Simulation summary

[r2SCAN+rVV10] Ag3HfTe4 (P-43m): V/N = 31.6 A^3/atom
[DFT-r2SCAN] Ag₅(AsO₄)F₂ (Amm2, no. 38): V/N = 14.5 A^3/atom
[DFT-r2SCAN] SrFeIO₆ (P312, no. 149): V/N = 13.9 A^3/atom
[r2SCAN+rVV10] ordered Na₁.₅Li₀.₅NpSe₃ (C2/m, no. 12): V/N = 24.9 A^3/atom
[DFT-r2SCAN] ScMnRhPt (F-43m, no. 216): V/N = 15.8 A^3/atom
[DFT-r2SCAN] La₂MnCo₃ (Cmcm, no. 63): V/N = 17.8 A^3/atom
[DFT-r2SCAN] Ca₂LaAu₃ (Cmmm, no. 65): V/N = 24.6 A^3/atom
[DFT-r2SCAN] Ge(PO₄)(OH) (P2₁/c, no. 14): V/N = 9.6 A^3/atom